Relaxed structures from a DFT study of Mo at the coincidence interface of Ir(111) with O-terminated α-quartz SiO2(0001)

They can include metastable forms and reference structures, such as a clean host or a free molecule. Learned potentials proposed many of the starting structures, and made any amorphous part.

A periodic cell (Ir77MoO48Si20), relaxed in r2SCAN with the first 25 atoms held:
146
Lattice="9.5154 2.3545 0 -6.7967 7.0634 0 0.8996 0.0481 23.8872" pbc="T T T"
Ir -0.681 1.996 0.01
Ir 1.991 2.03 0.013
Ir 4.711 2.02 0.024
Ir 7.373 2.006 0.012
Ir -2.09 4.313 0.049
Ir -0.788 6.667 0.036
Ir 4.712 6.738 0.035
Ir 0.621 4.396 0.058
Si 3.661 5.939 20.969
Si 1.976 1.242 21.064
Si 6.921 3.018 21.11
Si -1.114 5.531 21.125
O 3.867 4.544 21.793
O -5.101 6.904 21.824
O 6.925 4.425 21.892
O 2.847 6.952 21.947
O -1.066 4.178 21.991
O 1.692 2.418 22.22
O -1.355 6.789 22.16
O 6.952 1.861 22.285
Ir 4.201 4.455 23.779
Ir -5.232 6.776 23.821
Ir 6.935 4.45 23.862
Ir -2.529 6.747 23.866
Ir 2.864 6.812 23.873
Ir 3.336 1.254 2.14
Ir 4.689 3.611 2.119
Ir 7.424 3.608 2.121
Ir -4.817 5.97 2.137
Ir 0.628 5.973 2.13
Ir 1.992 8.317 2.119
Ir 0.627 1.233 2.193
Ir -0.734 3.588 2.202
Ir 2.005 3.607 2.187
Ir -2.107 5.931 2.209
Ir 6.042 5.94 2.175
Ir 3.327 5.955 2.155
Ir -0.738 8.305 2.227
Ir -2.103 2.806 4.37
Ir 0.627 2.804 4.401
Ir 3.34 2.802 4.379
Ir 6.055 2.805 4.392
Ir 8.778 2.809 4.373
Ir -3.46 5.172 4.388
Ir -0.741 5.157 4.381
Ir 1.983 5.16 4.392
Ir 4.693 5.151 4.39
Ir -4.824 7.509 4.375
Ir -2.096 7.517 4.411
Ir 0.624 7.515 4.38
Ir 3.34 7.503 4.407
Ir -0.746 2.023 6.629
Ir 1.981 2.024 6.625
Ir 4.701 2.028 6.62
Ir 7.416 2.018 6.606
Ir -2.098 4.368 6.616
Ir 0.629 4.385 6.6
Ir 3.344 4.373 6.626
Ir 6.052 4.381 6.599
Ir -6.181 6.731 6.603
Ir -3.451 6.728 6.627
Ir -0.73 6.742 6.605
Ir 1.979 6.723 6.62
Ir 4.69 6.735 6.602
Ir 0.608 1.242 8.782
Ir -0.778 3.588 8.823
Ir 4.689 3.57 8.826
Ir -2.106 5.945 8.844
Ir 0.624 5.938 8.835
Ir 6.077 5.95 8.809
Ir -4.829 5.952 8.776
Ir 3.328 1.231 8.889
Ir 1.96 3.581 8.892
Ir 7.418 3.618 8.861
Ir 3.336 5.9 8.884
Ir -0.734 8.266 8.858
Ir 1.973 8.266 8.852
Ir 6.078 2.811 10.949
Ir 8.776 2.783 10.946
Ir 1.907 0.511 10.978
Ir 0.538 2.838 10.981
Ir 3.371 2.816 11.025
Ir 1.963 5.147 11.023
Ir 4.798 5.142 10.97
Ir -3.465 5.221 10.962
Ir -0.799 5.162 10.958
Ir 3.396 7.477 10.972
Ir -2.095 7.517 11.061
Ir 0.632 7.512 11.055
Mo -2.075 2.792 11.344
O 0.365 0.282 12.685
O 4.892 7.569 12.705
O -0.671 2.687 12.855
O 6.077 5.253 12.852
O 3.373 2.829 12.973
O 1.943 5.135 12.962
O 0.705 7.487 13.028
O -2.133 7.582 13.032
Si -0.176 1.391 13.765
Si 1.008 6.121 13.845
Si 5.51 6.506 13.792
Si 4.335 1.875 13.861
O 5.647 2.725 14.292
O -0.34 5.321 14.268
O 1.06 1.848 14.662
O 8.186 3.111 14.675
O -2.881 4.903 14.658
O 4.375 5.889 14.723
O 3.593 1.453 15.236
O 1.829 6.465 15.196
Si 6.774 2.877 15.433
Si -1.458 5.121 15.409
Si 2.088 1.282 15.767
Si 3.206 5.91 15.828
O -5.007 6.798 16.116
O -1.219 3.775 16.279
O 6.775 1.56 16.356
O 6.541 4.165 16.395
O 3.004 4.415 16.393
O -1.422 6.372 16.433
O 3.605 6.888 17.036
O 1.872 2.142 17.109
Si 7.424 5.201 17.283
Si -0.644 7.488 17.322
Si 4.009 8.381 17.452
Si 2.432 3.557 17.64
O 0.611 6.866 18.136
O 2.755 9.162 18.083
O 6.408 6.056 18.194
O -1.059 2.099 18.253
O -1.734 8.105 18.347
O 1.214 4.338 18.356
O -4.344 5.964 18.57
O 3.638 3.261 18.662
Si 9.195 3.304 19.086
Si 1.223 5.757 19.139
Si -3.525 4.786 19.318
Si 4.444 2.089 19.414
O 2.757 5.954 19.613
O 0.986 1.537 19.827
O -2.213 5.466 19.957
O 8.225 2.732 20.228
O 5.642 2.817 20.185
O 3.484 1.35 20.488
O 0.331 5.749 20.468
O 5.121 6.474 20.5

A periodic cell (Ir77MoO48Si20), relaxed in r2SCAN with the first 25 atoms held:
146
Lattice="9.5154 2.3545 0 -6.7967 7.0634 0 0.8996 0.0481 23.8872" pbc="T T T"
Ir -0.681 1.996 0.01
Ir 1.991 2.03 0.013
Ir 4.711 2.02 0.024
Ir 7.373 2.006 0.012
Ir -2.09 4.313 0.049
Ir -0.788 6.667 0.036
Ir 4.712 6.738 0.035
Ir 0.621 4.396 0.058
Si 3.661 5.939 20.969
Si 1.976 1.242 21.064
Si 6.921 3.018 21.11
Si -1.114 5.531 21.125
O 3.867 4.544 21.793
O -5.101 6.904 21.824
O 6.925 4.425 21.892
O 2.847 6.952 21.947
O -1.066 4.178 21.991
O 1.692 2.418 22.22
O -1.355 6.789 22.16
O 6.952 1.861 22.285
Ir 4.201 4.455 23.779
Ir -5.232 6.776 23.821
Ir 6.935 4.45 23.862
Ir -2.529 6.747 23.866
Ir 2.864 6.812 23.873
Ir 3.33 1.268 2.143
Ir 4.681 3.615 2.122
Ir 7.413 3.613 2.121
Ir -4.822 5.975 2.146
Ir 0.618 5.976 2.128
Ir 1.978 8.325 2.12
Ir 0.618 1.238 2.194
Ir -0.744 3.594 2.205
Ir 1.995 3.613 2.183
Ir -2.114 5.94 2.211
Ir 6.031 5.949 2.177
Ir 3.322 5.966 2.162
Ir -0.755 8.309 2.237
Ir 1.949 0.458 4.378
Ir -2.125 2.819 4.371
Ir 0.606 2.819 4.407
Ir 3.317 2.822 4.387
Ir 6.039 2.812 4.404
Ir 8.757 2.821 4.371
Ir -3.484 5.183 4.399
Ir -0.762 5.167 4.389
Ir 1.962 5.177 4.385
Ir 4.668 5.168 4.389
Ir -2.125 7.527 4.425
Ir 0.604 7.522 4.38
Ir 3.313 7.52 4.412
Ir -0.776 2.048 6.632
Ir 1.947 2.039 6.625
Ir 4.657 2.045 6.626
Ir 7.372 2.051 6.612
Ir -2.132 4.395 6.626
Ir 0.594 4.402 6.617
Ir 3.305 4.385 6.618
Ir 6.009 4.406 6.589
Ir -6.216 6.748 6.609
Ir 1.943 6.742 6.631
Ir -3.481 6.756 6.628
Ir -0.765 6.761 6.617
Ir 4.659 6.753 6.639
Ir 0.573 1.275 8.794
Ir 4.628 3.613 8.833
Ir 7.378 3.616 8.821
Ir -4.905 5.978 8.811
Ir 0.579 5.973 8.841
Ir 6.015 5.983 8.791
Ir 1.929 8.297 8.821
Ir 3.276 1.271 8.902
Ir -0.789 3.61 8.867
Ir 1.922 3.622 8.92
Ir -2.151 5.988 8.866
Ir 3.308 5.996 8.901
Ir -0.798 8.302 8.864
Ir 6.043 2.818 10.946
Ir 8.703 2.819 10.912
Ir -3.554 5.25 10.943
Ir 1.871 0.508 10.952
Ir -2.185 2.892 11.024
Ir -0.792 5.187 10.986
Ir 1.944 5.225 10.997
Ir 4.719 5.2 10.981
Ir 0.557 7.556 11.042
Ir 0.499 2.833 11.076
Ir 3.32 2.868 11.066
Ir -2.156 7.562 11.079
Mo 3.336 7.457 11.464
O 2.961 9.322 12.601
O 6.084 5.25 12.788
O 2.45 5.906 12.836
O 4.957 7.592 12.788
O 0.046 2.542 13.018
O 3.435 2.956 13.036
O -2.157 7.673 13.049
O 0.599 7.65 13.057
Si 0.092 1.115 13.761
Si 5.721 6.512 13.785
Si 4.45 2.001 13.875
Si 1.223 6.402 13.854
O 5.821 2.806 14.229
O 0.095 5.309 14.296
O -2.518 4.906 14.421
O 1.457 0.986 14.561
O 8.362 3.142 14.713
O 4.661 6.055 14.893
O 2.086 6.779 15.167
O 3.851 1.635 15.34
Si -1.178 5.168 15.313
Si 6.91 2.98 15.414
Si 2.387 1.208 15.837
Si 3.386 6.118 15.882
O -1.084 3.9 16.316
O 6.669 4.311 16.319
O -1.217 6.488 16.251
O 6.851 1.718 16.413
O 3.069 4.632 16.405
O -4.391 6.861 16.598
O 1.804 2.356 16.809
O 3.697 7.075 17.12
Si -2.048 3.006 17.269
Si -0.56 7.565 17.279
Si 2.453 3.646 17.534
Si 4.122 8.519 17.652
O 9.612 2.346 17.963
O 6.382 6.247 18.092
O 0.677 6.917 18.11
O 1.249 4.375 18.324
O -1.697 8.071 18.324
O -1.124 2.266 18.357
O 3.636 3.186 18.53
O -4.535 5.983 18.993
Si 9.173 3.425 19.084
Si 1.239 5.786 19.12
Si 4.453 2.074 19.37
Si -3.546 4.775 19.396
O 2.773 5.973 19.608
O 0.971 1.602 19.851
O -2.215 5.453 19.974
O 8.214 2.748 20.188
O 5.635 2.814 20.172
O 0.318 5.761 20.433
O 3.474 1.363 20.451
O 5.184 6.318 20.54

A periodic cell (Ir78MoO48Si20), relaxed in r2SCAN with the first 25 atoms held:
147
Lattice="9.5154 2.3545 0 -6.7967 7.0634 0 0.8996 0.0481 23.8872" pbc="T T T"
Ir -0.681 1.996 0.01
Ir 1.991 2.03 0.013
Ir 4.711 2.02 0.024
Ir 7.373 2.006 0.012
Ir -2.09 4.313 0.049
Ir -0.788 6.667 0.036
Ir 4.712 6.738 0.035
Ir 0.621 4.396 0.058
Si 3.661 5.939 20.969
Si 1.976 1.242 21.064
Si 6.921 3.018 21.11
Si -1.114 5.531 21.125
O 3.867 4.544 21.793
O -5.101 6.904 21.824
O 6.925 4.425 21.892
O 2.847 6.952 21.947
O -1.066 4.178 21.991
O 1.692 2.418 22.22
O -1.355 6.789 22.16
O 6.952 1.861 22.285
Ir 4.201 4.455 23.779
Ir -5.232 6.776 23.821
Ir 6.935 4.45 23.862
Ir -2.529 6.747 23.866
Ir 2.864 6.812 23.873
Ir 3.344 1.261 2.134
Ir 4.698 3.612 2.124
Ir 7.436 3.615 2.111
Ir -4.801 5.969 2.132
Ir 0.633 5.976 2.121
Ir 1.996 8.325 2.111
Ir 0.64 1.237 2.189
Ir -0.723 3.593 2.196
Ir 2.016 3.616 2.178
Ir -2.099 5.94 2.207
Ir 6.055 5.944 2.168
Ir 3.339 5.967 2.156
Ir -0.728 8.31 2.225
Ir -2.083 2.814 4.354
Ir 0.648 2.815 4.389
Ir 3.362 2.817 4.364
Ir 6.08 2.816 4.382
Ir 8.798 2.818 4.364
Ir -3.44 5.181 4.383
Ir -0.717 5.166 4.371
Ir 2.006 5.177 4.371
Ir 4.71 5.165 4.385
Ir -4.803 7.52 4.365
Ir -2.071 7.529 4.403
Ir 0.647 7.524 4.368
Ir 3.358 7.52 4.393
Ir -0.71 2.038 6.607
Ir 2.01 2.042 6.598
Ir 4.727 2.041 6.607
Ir 7.447 2.042 6.603
Ir -2.077 4.392 6.581
Ir 0.65 4.396 6.597
Ir 3.373 4.396 6.618
Ir 6.089 4.393 6.586
Ir -6.154 6.734 6.58
Ir -3.426 6.75 6.611
Ir 2.008 6.741 6.603
Ir 4.723 6.745 6.607
Ir -0.694 6.756 6.597
Ir 0.648 1.26 8.788
Ir 3.386 1.266 8.804
Ir -0.712 3.595 8.816
Ir 2.014 3.611 8.795
Ir 4.727 3.608 8.799
Ir 7.47 3.615 8.799
Ir -4.795 5.978 8.756
Ir -2.067 5.971 8.821
Ir 0.66 5.97 8.808
Ir 6.099 5.981 8.764
Ir -0.692 8.301 8.839
Ir 3.374 5.94 8.878
Ir 2.023 8.3 8.87
Ir 2.018 0.502 10.909
Ir 6.1 2.831 10.915
Ir -0.733 5.174 10.93
Ir -3.438 5.268 10.944
Ir 0.619 2.807 11.031
Ir 3.45 2.836 11.02
Ir 8.815 2.847 10.965
Ir -2.081 2.888 11.013
Ir 2.044 5.211 11.021
Ir 4.804 5.176 10.981
Ir -2.042 7.544 11.026
Ir 0.657 7.526 11.019
Ir 3.433 7.553 11
O 4.858 7.625 12.74
O 6.102 5.275 12.782
O 8.705 2.772 12.921
O 0.653 7.465 13.022
O -2.075 7.624 13.037
O 1.718 5.046 13.148
O 3.366 2.817 13.213
Mo 1.433 3.16 13.162
Si 5.567 6.519 13.726
Si 4.498 1.833 13.96
O -0.27 2.902 13.972
Si 0.974 6.285 14.015
Si -0.354 1.266 14.153
O 1.338 1.206 14.332
O 5.776 2.732 14.402
O -2.804 4.95 14.559
O -0.245 5.513 14.712
O 4.521 5.869 14.773
O 2.055 6.692 15.132
O 3.762 1.361 15.335
O 8.315 3.097 15.401
Si -1.548 5.092 15.561
Si 2.239 1.065 15.724
Si 6.736 2.797 15.715
Si 3.31 5.947 15.828
O -4.849 6.655 16.241
O -1.415 3.683 16.34
O 2.913 4.443 16.286
O -0.187 8.437 16.429
O 6.348 4.032 16.688
O -1.664 6.236 16.704
O 1.748 2.17 16.789
O 3.672 6.813 17.127
Si 7.303 5.136 17.419
Si 2.418 3.476 17.501
Si -0.711 7.314 17.46
Si 4.013 8.319 17.558
O 0.643 6.669 18.065
O 2.732 9.149 18.054
O -1.098 2.091 18.338
O 6.321 6.036 18.306
O 3.669 3.045 18.41
O 1.272 4.188 18.379
O -1.624 7.965 18.6
O -4.409 5.97 18.73
Si 9.184 3.268 19.105
Si 1.254 5.625 19.139
Si 4.471 2.083 19.435
Si -3.542 4.793 19.417
O 2.787 5.878 19.597
O 1.006 1.489 19.792
O -2.204 5.478 19.957
O 8.225 2.67 20.239
O 5.633 2.924 20.152
O 0.338 5.689 20.446
O 3.484 1.432 20.525
O 5.136 6.492 20.611

A periodic cell (Ir77MoO48Si20), relaxed in r2SCAN with the first 25 atoms held:
146
Lattice="9.5154 2.3545 0 -6.7967 7.0634 0 0.8996 0.0481 23.8872" pbc="T T T"
Ir -0.681 1.996 0.01
Ir 1.991 2.03 0.013
Ir 4.711 2.02 0.024
Ir 7.373 2.006 0.012
Ir -2.09 4.313 0.049
Ir -0.788 6.667 0.036
Ir 4.712 6.738 0.035
Ir 0.621 4.396 0.058
Si 3.661 5.939 20.969
Si 1.976 1.242 21.064
Si 6.921 3.018 21.11
Si -1.114 5.531 21.125
O 3.867 4.544 21.793
O -5.101 6.904 21.824
O 6.925 4.425 21.892
O 2.847 6.952 21.947
O -1.066 4.178 21.991
O 1.692 2.418 22.22
O -1.355 6.789 22.16
O 6.952 1.861 22.285
Ir 4.201 4.455 23.779
Ir -5.232 6.776 23.821
Ir 6.935 4.45 23.862
Ir -2.529 6.747 23.866
Ir 2.864 6.812 23.873
Ir 3.337 1.254 2.139
Ir 4.689 3.608 2.119
Ir 7.423 3.611 2.12
Ir -4.815 5.969 2.137
Ir 0.626 5.971 2.127
Ir 1.993 8.318 2.119
Ir 0.624 1.23 2.197
Ir -0.731 3.586 2.205
Ir 2.005 3.607 2.181
Ir -2.106 5.931 2.211
Ir 6.042 5.938 2.175
Ir 3.328 5.957 2.153
Ir -0.737 8.304 2.23
Ir -2.104 2.809 4.37
Ir 0.632 2.804 4.4
Ir 3.34 2.802 4.378
Ir 6.052 2.803 4.391
Ir 8.777 2.806 4.374
Ir -3.459 5.172 4.392
Ir -0.739 5.158 4.382
Ir 1.983 5.16 4.388
Ir 4.69 5.153 4.387
Ir -4.822 7.505 4.373
Ir -2.095 7.517 4.416
Ir 0.624 7.512 4.385
Ir 3.342 7.502 4.403
Ir -0.742 2.016 6.62
Ir 1.974 2.026 6.604
Ir 4.696 2.02 6.626
Ir 7.427 2.03 6.599
Ir -2.095 4.348 6.608
Ir 0.623 4.38 6.612
Ir 3.346 4.372 6.619
Ir 6.048 4.371 6.595
Ir -6.172 6.725 6.606
Ir -3.451 6.726 6.626
Ir -0.729 6.742 6.608
Ir 1.977 6.722 6.622
Ir 4.701 6.725 6.619
Ir 0.616 1.246 8.782
Ir -0.766 3.576 8.818
Ir 4.684 3.561 8.835
Ir 7.422 3.575 8.807
Ir 0.62 5.938 8.842
Ir 6.095 5.936 8.839
Ir -4.817 5.953 8.775
Ir -2.101 5.95 8.833
Ir 1.974 8.263 8.845
Ir 3.356 1.214 8.909
Ir 1.964 3.578 8.886
Ir 3.344 5.902 8.877
Ir -0.769 8.258 8.877
Ir 6.093 2.794 10.94
Ir 8.749 2.764 10.942
Ir 1.903 0.506 10.974
Ir 0.56 2.838 10.985
Ir 3.356 2.812 11.031
Ir 4.755 5.122 10.986
Ir -0.78 5.201 10.956
Ir 1.992 5.169 11.018
Ir -3.487 5.291 10.986
Ir 3.402 7.499 10.961
Ir 0.6 7.496 11.058
Mo -2.09 7.502 11.167
Ir -2.101 2.889 11.265
O 0.342 0.259 12.675
O 4.858 7.61 12.724
O -0.582 2.717 12.81
O 5.962 5.24 12.807
O 3.324 2.859 12.996
O 1.974 5.173 12.962
O 0.719 7.516 13.041
O -2.101 7.709 13.019
Si -0.183 1.398 13.729
Si 1.029 6.145 13.845
Si 5.496 6.519 13.768
Si 4.299 1.978 13.914
O 5.611 2.8 14.34
O -0.321 5.341 14.26
O 8.153 3.16 14.637
O -2.849 4.896 14.597
O 1.048 1.818 14.656
O 4.397 5.917 14.755
O 1.841 6.481 15.204
O 3.575 1.455 15.253
Si 6.778 2.905 15.447
Si -1.449 5.124 15.388
Si 2.065 1.277 15.777
Si 3.212 5.923 15.842
O -5 6.791 16.133
O 6.779 1.562 16.333
O -1.218 3.785 16.271
O 6.558 4.167 16.438
O 3.01 4.42 16.391
O -1.425 6.379 16.413
O 1.848 2.155 17.105
O 3.591 6.894 17.064
Si 7.432 5.23 17.298
Si -0.645 7.494 17.305
Si 3.993 8.39 17.47
Si 2.428 3.563 17.637
O 0.607 6.874 18.128
O 2.737 9.197 18.066
O 6.404 6.098 18.18
O -1.056 2.147 18.287
O 1.213 4.351 18.348
O -1.736 8.114 18.329
O -4.373 5.983 18.603
O 3.631 3.258 18.658
Si 9.191 3.327 19.091
Si 1.221 5.768 19.134
Si -3.534 4.804 19.326
Si 4.444 2.089 19.409
O 2.755 5.96 19.614
O 0.989 1.543 19.828
O -2.219 5.479 19.962
O 8.225 2.737 20.227
O 5.644 2.814 20.181
O 3.484 1.349 20.483
O 0.326 5.753 20.461
O 5.123 6.468 20.501

A periodic cell (Ir77MoO48Si20), relaxed in r2SCAN with the first 25 atoms held:
146
Lattice="9.5154 2.3545 0 -6.7967 7.0634 0 0.8996 0.0481 23.8872" pbc="T T T"
Ir -0.681 1.996 0.01
Ir 1.991 2.03 0.013
Ir 4.711 2.02 0.024
Ir 7.373 2.006 0.012
Ir -2.09 4.313 0.049
Ir -0.788 6.667 0.036
Ir 4.712 6.738 0.035
Ir 0.621 4.396 0.058
Si 3.661 5.939 20.969
Si 1.976 1.242 21.064
Si 6.921 3.018 21.11
Si -1.114 5.531 21.125
O 3.867 4.544 21.793
O -5.101 6.904 21.824
O 6.925 4.425 21.892
O 2.847 6.952 21.947
O -1.066 4.178 21.991
O 1.692 2.418 22.22
O -1.355 6.789 22.16
O 6.952 1.861 22.285
Ir 4.201 4.455 23.779
Ir -5.232 6.776 23.821
Ir 6.935 4.45 23.862
Ir -2.529 6.747 23.866
Ir 2.864 6.812 23.873
Ir 3.335 1.252 2.139
Ir 4.689 3.611 2.119
Ir 7.423 3.607 2.119
Ir -4.815 5.97 2.137
Ir 0.629 5.97 2.127
Ir 1.992 8.319 2.12
Ir 0.628 1.238 2.194
Ir -0.733 3.589 2.201
Ir 2.009 3.607 2.187
Ir -2.105 5.931 2.21
Ir 6.042 5.94 2.176
Ir 3.329 5.959 2.151
Ir -0.737 8.304 2.23
Ir -2.102 2.806 4.366
Ir 0.629 2.808 4.399
Ir 3.343 2.803 4.379
Ir 6.059 2.805 4.391
Ir 8.778 2.809 4.369
Ir -3.456 5.171 4.39
Ir -0.74 5.158 4.382
Ir 1.986 5.164 4.39
Ir 4.694 5.155 4.388
Ir -4.823 7.507 4.376
Ir -2.091 7.516 4.413
Ir 0.627 7.515 4.388
Ir 3.343 7.502 4.405
Ir -0.745 2.019 6.623
Ir 1.987 2.028 6.62
Ir 4.687 2.038 6.597
Ir 7.415 2.03 6.625
Ir -2.09 4.369 6.632
Ir 0.625 4.369 6.594
Ir 3.346 4.384 6.619
Ir 6.051 4.381 6.602
Ir -6.162 6.74 6.58
Ir -3.443 6.73 6.626
Ir -0.724 6.744 6.611
Ir 1.979 6.727 6.62
Ir 4.703 6.734 6.619
Ir 0.615 1.248 8.779
Ir -0.751 3.585 8.816
Ir 4.678 3.567 8.83
Ir 7.429 3.58 8.828
Ir 6.092 5.942 8.839
Ir -4.825 5.963 8.769
Ir -2.097 5.96 8.843
Ir 1.971 8.254 8.848
Ir 3.327 1.234 8.881
Ir 1.968 3.592 8.886
Ir 3.338 5.912 8.877
Ir 0.628 5.971 8.866
Ir -0.726 8.27 8.868
Ir 6.105 2.793 10.949
Ir 1.886 0.503 10.964
Ir 8.753 2.736 10.955
Ir 3.345 2.791 11.021
Ir 0.564 2.868 10.988
Ir 4.762 5.14 10.985
Ir -0.795 5.194 10.956
Ir 1.999 5.167 11.026
Ir -3.469 5.251 10.972
Ir 3.388 7.483 10.964
Ir -2.07 7.522 11.061
Mo 0.62 7.518 11.15
Ir -2.103 2.838 11.28
O 0.343 0.262 12.686
O 4.859 7.613 12.71
O -0.597 2.71 12.811
O 5.953 5.234 12.813
O 3.333 2.79 12.97
O 1.988 5.116 12.984
O 0.676 7.387 13.017
O -2.132 7.566 13.04
Si -0.194 1.398 13.738
Si 5.487 6.522 13.76
Si 4.309 1.858 13.859
Si 1.036 6.038 13.89
O 5.613 2.721 14.295
O -0.318 5.268 14.296
O 8.138 3.141 14.629
O -2.865 4.888 14.605
O 1.03 1.828 14.669
O 4.384 5.917 14.741
O 3.571 1.433 15.235
O 1.84 6.463 15.219
Si 6.75 2.878 15.423
Si -1.473 5.102 15.408
Si 2.067 1.27 15.767
Si 3.223 5.907 15.849
O -5.021 6.785 16.122
O -1.252 3.764 16.29
O -0.021 8.609 16.33
O 6.521 4.146 16.412
O 3.014 4.406 16.392
O -1.43 6.366 16.418
O 1.861 2.139 17.105
O 3.605 6.878 17.066
Si 7.401 5.187 17.297
Si -0.647 7.482 17.306
Si 4.006 8.378 17.467
Si 2.431 3.549 17.638
O 0.607 6.859 18.123
O 2.751 9.16 18.092
O 6.387 6.044 18.205
O -1.071 2.093 18.261
O 1.216 4.339 18.348
O -1.732 8.105 18.334
O -4.341 5.968 18.577
O 3.635 3.253 18.66
Si 9.194 3.304 19.093
Si 1.222 5.757 19.134
Si -3.528 4.786 19.325
Si 4.447 2.082 19.41
O 2.756 5.952 19.613
O 0.986 1.541 19.826
O -2.21 5.462 19.954
O 8.23 2.728 20.238
O 5.646 2.812 20.179
O 3.484 1.345 20.484
O 0.329 5.75 20.462
O 5.12 6.479 20.509

A periodic cell (Ir77MoO48Si20), relaxed in r2SCAN with the first 25 atoms held:
146
Lattice="9.5154 2.3545 0 -6.7967 7.0634 0 0.8996 0.0481 23.8872" pbc="T T T"
Ir -0.681 1.996 0.01
Ir 1.991 2.03 0.013
Ir 4.711 2.02 0.024
Ir 7.373 2.006 0.012
Ir -2.09 4.313 0.049
Ir -0.788 6.667 0.036
Ir 4.712 6.738 0.035
Ir 0.621 4.396 0.058
Si 3.661 5.939 20.969
Si 1.976 1.242 21.064
Si 6.921 3.018 21.11
Si -1.114 5.531 21.125
O 3.867 4.544 21.793
O -5.101 6.904 21.824
O 6.925 4.425 21.892
O 2.847 6.952 21.947
O -1.066 4.178 21.991
O 1.692 2.418 22.22
O -1.355 6.789 22.16
O 6.952 1.861 22.285
Ir 4.201 4.455 23.779
Ir -5.232 6.776 23.821
Ir 6.935 4.45 23.862
Ir -2.529 6.747 23.866
Ir 2.864 6.812 23.873
Ir 3.336 1.256 2.139
Ir 4.688 3.613 2.121
Ir 7.423 3.61 2.119
Ir -4.817 5.968 2.136
Ir 0.625 5.97 2.127
Ir 1.989 8.319 2.12
Ir 0.627 1.232 2.194
Ir -0.739 3.586 2.207
Ir 2.004 3.607 2.185
Ir -2.104 5.93 2.214
Ir 6.041 5.947 2.177
Ir 3.326 5.958 2.155
Ir -0.739 8.307 2.229
Ir -2.108 2.805 4.371
Ir 0.628 2.805 4.402
Ir 3.338 2.804 4.383
Ir 6.054 2.804 4.394
Ir 8.777 2.809 4.372
Ir -3.46 5.176 4.396
Ir -0.74 5.157 4.386
Ir 1.984 5.164 4.387
Ir 4.688 5.155 4.389
Ir -4.826 7.51 4.376
Ir -2.095 7.521 4.412
Ir 0.623 7.517 4.384
Ir 3.338 7.507 4.404
Ir -0.739 2.026 6.63
Ir 1.984 2.026 6.625
Ir 4.694 2.031 6.623
Ir 7.411 2.035 6.625
Ir -2.099 4.371 6.633
Ir 0.607 4.393 6.59
Ir 3.343 4.378 6.621
Ir 6.061 4.39 6.581
Ir -6.177 6.73 6.608
Ir -3.452 6.715 6.608
Ir 1.973 6.724 6.623
Ir 4.696 6.726 6.62
Ir -0.735 6.752 6.612
Ir 0.618 1.254 8.789
Ir -0.768 3.586 8.829
Ir 7.42 3.59 8.825
Ir 0.614 5.936 8.841
Ir 6.082 5.941 8.837
Ir -4.824 5.958 8.775
Ir 1.971 8.259 8.848
Ir 3.321 1.257 8.902
Ir 1.977 3.581 8.886
Ir 4.66 3.557 8.851
Ir 3.336 5.9 8.878
Ir -2.11 5.962 8.854
Ir -0.756 8.278 8.868
Ir 8.785 2.765 10.94
Ir 1.897 0.523 10.981
Ir 0.561 2.848 10.999
Ir 6.082 2.777 10.954
Ir 4.738 5.12 10.984
Ir -0.775 5.171 10.965
Ir 2.013 5.153 11.025
Ir -3.494 5.265 10.974
Ir 3.373 7.487 10.966
Mo 3.298 2.822 11.132
Ir -2.102 7.548 11.065
Ir 0.61 7.527 11.06
Ir -2.15 2.877 11.191
O 0.364 0.239 12.679
O 4.871 7.608 12.719
O -0.564 2.699 12.8
O 5.954 5.229 12.799
O 3.421 2.793 12.985
O 1.99 5.161 12.976
O 0.705 7.499 13.035
O -2.128 7.56 13.054
Si -0.151 1.395 13.725
Si 1.027 6.131 13.841
Si 5.496 6.508 13.763
Si 4.379 1.83 13.915
O -0.314 5.309 14.249
O 5.663 2.723 14.306
O 1.104 1.812 14.627
O -2.849 4.867 14.606
O 8.197 3.157 14.652
O 4.383 5.914 14.742
O 1.83 6.483 15.203
O 3.613 1.441 15.277
Si 6.806 2.892 15.434
Si -1.444 5.117 15.38
Si 2.092 1.267 15.772
Si 3.205 5.92 15.835
O -4.997 6.785 16.127
O -1.208 3.791 16.284
O 6.804 1.571 16.354
O 6.558 4.174 16.398
O 2.998 4.42 16.386
O -1.409 6.387 16.388
O 1.853 2.147 17.095
O 3.594 6.887 17.056
Si 7.431 5.219 17.285
Si -0.633 7.489 17.302
Si 4.001 8.381 17.465
Si 2.43 3.554 17.632
O 0.613 6.854 18.122
O 2.748 9.179 18.076
O 6.405 6.074 18.185
O -1.06 2.119 18.265
O -1.725 8.1 18.333
O 1.218 4.332 18.36
O 3.643 3.247 18.642
O -4.358 5.971 18.589
Si 9.193 3.316 19.088
Si 1.224 5.754 19.135
Si -3.529 4.79 19.322
Si 4.449 2.08 19.404
O 2.756 5.953 19.614
O 0.986 1.541 19.828
O -2.215 5.468 19.959
O 8.225 2.735 20.228
O 5.644 2.81 20.182
O 3.482 1.348 20.479
O 0.328 5.751 20.463
O 5.123 6.468 20.501
